Computed values

r2SCAN meta-GGA run on Nb₄BS₄(210) (I4/mcm) finished: γ_surf = 0.0 J/m2
r2SCAN meta-GGA run on Be₄WN₄ (R3m) finished: formation energy from the elements = -1.1 eV atom⁻¹
HSE06 hybrid DFT run on Bi₂MgS₄ (Fd3̄m) finished: formation energy from the elements = -0.7 eV atom⁻¹
HSE06+D3 run on AgCu₂PSe₄ (I4̄) finished: formation energy from the elements = -0.2 eV atom⁻¹
r2SCAN meta-GGA run on LiSiB (F-43m) finished: ρ = 2.45 g cm⁻³, energy relative to the most stable decomposition products = 38 meV per atom, E_coh = 4.32 eV atom⁻¹
r2SCAN+rVV10, against HSE06's band edges run on senarmontite (Sb₂O₃), F-for-O substitution finished: depth of the impurity donor level below the bottom of the conduction band = 1.22 eV, acceptor ionization energy ΔEA from the valence band edge = 2.92 eV, deepest defect level measured from the nearest band edge = 1.22 eV
r2SCAN meta-GGA run on Mg₉Be (Pmmn) finished: volume = 21 Å3/atom
HSE06 hybrid DFT run on AlAsS (Pbam) finished: theoretical Eg (direct) = 2.34 eV
r2SCAN+U+rVV10 run on RbFe(CO₃)(SeO₃) (R3) finished: site magnetic moment (max.) = 4.03 μ_B, saturation magnetisation μ_0M_s = 0.00 T, lowest energy among non-FM spin configurations, referenced to FM = -13 meV per magnetic atom
r2SCAN meta-GGA run on Mg5Rh2Pd (P4mm) finished: formation energy from the elements = -0.5 eV atom⁻¹
HSE06 hybrid DFT run on NH₄Tl₃Ge₄Cl₁₂ (P1) finished: theoretical Eg (direct) = 3.55 eV
r2SCAN meta-GGA run on Cd3TeO6 (R-3), neutral O vacancy finished: total magnetic moment change ΔM upon vacancy formation = 0.00 μ_B
r2SCAN+U run on ZnNiMnO₄ (P4₁22) finished: net spin moment = 0.1 μB/atom [lab value: ZnNiMnO4 (spinel, Fd-3m): saturation moment per atom = 0.124 μB]
QSGW with the vertex run on SbO(SO₄)F (P2₁/c) finished: QP energy gap at the vertex-corrected QSGW level = 5.94 eV, vertex-corrected QSGW direct band gap = 5.94 eV
r2SCAN meta-GGA run on Ti5Se4 (I4/m), (110) surface (remark: on (110), next to Ti) finished: kinetic barrier to dissociative adsorption of NH₃ gas with the r2SCAN meta-GGA = 0.58 eV, dissociation barrier of adsorbed NH₃ (r2SCAN) = 1.57 eV, r2SCAN saddle-point energy for NH₃ dissociation = 0.58 eV, r2SCAN energy of NH₃ fragments coadsorbed on neighboring sites = -0.46 eV
r2SCAN meta-GGA run on Cs₄NaSnWO₃F₉(112̄0) (R3m) finished: γ_surf = 0.3 J/m2
r2SCAN meta-GGA run on PbSnNb₂S₄ (P3m1) finished: formation energy from the elements = -0.9 eV atom⁻¹
r2SCAN+rVV10 run on La₂PtSe₂ (Pnma) finished: formation energy from the elements = -1.9 eV atom⁻¹
the study of adsorption in HSE06+D4 (starting from r2SCAN+rVV10's structures) run on Mg₂Cd₅Sb₂Te₄(106) (C2/c) finished: E_ads(O) from HSE06+D4 = 0.97 eV, E_ads(S) from HSE06+D4 = -0.38 eV, HSE06-D4 adsorption energy of O relative to that of S = 1.35 eV
r2SCAN+rVV10 run on HgZn₃TeSe₃ (R3m) finished: formation energy from the elements = -0.6 eV atom⁻¹
r2SCAN+rVV10 run on AcNbO₄ (I4₁/a) finished: elastic shear modulus = 32 GPa, E = 88 GPa
r2SCAN meta-GGA run on YPd₂Cu₆Au₄ (Immm) finished: ρ = 12.47 g cm⁻³, energy relative to the most stable decomposition products = 12 meV per atom, E_coh = 4.09 eV atom⁻¹, density of states at the Fermi energy = 0.33 per eV per atom
r2SCAN meta-GGA run on MgZn₅Ti₁₂O₃₀ (Pm) finished: volume = 11 Å3/atom
r2SCAN meta-GGA run on Se₂S (C2) finished: elastic shear modulus = 7 GPa, E = 18 GPa